Calculated properties

B2GP-PLYP-D3(BJ)//ωB97X-D3(BJ) predicts that electron-impact ion-pair formation from gas-phase ZrFCl3 giving ZrFCl2⁺ and Cl⁻ (remark: not checked against measurements) has a 0 K thermochemical limit for the reaction of 9.36 eV.

ωB97M-V//ωB97X-D3(BJ) gives the gas-phase dissociative electron attachment e⁻ + As(OEt)2 → As(OEt)⁻ + OEt (remark: not checked against measurements; a structure keeps a stray imaginary mode) a 0 K thermochemical limit for the reaction of 2.09 eV.

CCSD(T)//ωB97X-D3(BJ) gives the dissociative (e,2e) reaction of gas-phase SiHBr2I leading to neutral SiBr2I and the H⁺ ion (remark: not checked against measurements) a 0 K thermochemical limit for the reaction of 17.29 eV.

ωB97M-V//ωB97X-D3(BJ) gives the gas-phase electron-impact dissociative ionization CF3CH2CH3 + e⁻ → CH3⁺ + CF3CH2 + 2e⁻ (parent molecule: 1,1,1-trifluoropropane) a 0 K thermochemical limit for the reaction of 13.74 eV.

ωB97M-V//ωB97X-D3(BJ) gives the gas-phase electron-impact dissociative ionization Nb(NH2)4 + e⁻ → NH2⁺ + Nb(NH2)3 + 2e⁻ (remark: not checked against measurements) a 0 K thermochemical limit for the reaction of 15.08 eV.

r2SCAN-D4//ωB97X-D3(BJ) gives the reaction SeOBr2(g) + e⁻ → SeOBr(g) + Br⁻(g) (remark: not checked against measurements) a 0 K thermochemical limit for the reaction of -1.53 eV.

PBE0-D3(BJ)//ωB97X-D3(BJ) predicts that the gas-phase dissociative electron attachment e⁻ + In(CH2Ph)Cl2 → In(CH2Ph)Cl⁻ + Cl (remark: not checked against measurements) has a 0 K thermochemical limit for the reaction of 1.38 eV.

PBE0-D3(BJ)//ωB97X-D3(BJ) predicts that electron-impact ion-pair formation from gas-phase RuOI2 giving RuI2⁺ and O⁻ (remark: not checked against measurements; a ground state's spin is unsure) has a 0 K thermochemical limit for the reaction of 11.59 eV.

ωB97M-V//ωB97X-D3(BJ) predicts that the gas-phase dissociative ionization e⁻ + GaH(OiPr) → GaH⁺ + OiPr + 2 e⁻ (remark: not checked against measurements) has a 0 K thermochemical limit for the reaction of 10.74 eV.

B2GP-PLYP-D3(BJ)//ωB97X-D3(BJ) gives the gas-phase ion-pair formation e⁻ + MoO2ClBr → MoO2Cl⁺ + Br⁻ + e⁻ (remark: not checked against measurements) a 0 K thermochemical limit for the reaction of 9.63 eV.

ωB97M-V//ωB97X-D3(BJ) gives the gas-phase dissociative electron attachment e⁻ + RuOCl2 → RuOCl⁻ + Cl (remark: not checked against measurements; a ground state's spin is unsure) a 0 K thermochemical limit for the reaction of 0.97 eV.

ωB97M-V//ωB97X-D3(BJ) predicts that the gas-phase dissociative electron attachment e⁻ + MoOCl(OEt) → MoO(OEt)⁻ + Cl (remark: not checked against measurements) has a 0 K thermochemical limit for the reaction of 3.32 eV.

r2SCAN-D4//ωB97X-D3(BJ) predicts that the gas-phase electron-impact dissociative ionization Mo(CF3)Cl5 + e⁻ → CF3⁺ + MoCl5 + 2e⁻ (remark: not checked against measurements) has a 0 K thermochemical limit for the reaction of 9.63 eV.

B2GP-PLYP-D3(BJ)//ωB97X-D3(BJ) predicts that the gas-phase dissociative ionization e⁻ + PHMe2 → PHMe⁺ + CH3 + 2 e⁻ (remark: not checked against measurements) has a 0 K thermochemical limit for the reaction of 11.67 eV.

PBE0-D3(BJ)//ωB97X-D3(BJ) predicts that the reaction WOCl3(g) + e⁻ → WOCl2(g) + Cl⁻(g) (remark: not checked against measurements; a ground state's spin is unsure) has a 0 K thermochemical limit for the reaction of 0.26 eV.

r2SCAN-D4//ωB97X-D3(BJ) gives the gas-phase dissociative electron attachment e⁻ + Si(NMe2)(OMe) → Si(NMe2) + OCH3⁻ (remark: not checked against measurements) a 0 K thermochemical limit for the reaction of 2.91 eV.